GaIn3SbP2As (space group Cm); DFT (r2SCAN); GaIn3P3As–GaIn3Sb3As mixing energy (Pm endmembers as reference) 32.34 meV per atom
Ga2In6Sb5PAs2 (space group #8); vdW-DF (remark: doubtful: it includes the strain energy of another functional's geometry); GaIn3P3As–GaIn3Sb3As mixing energy (Pm endmembers as reference) 15.66 meV per atom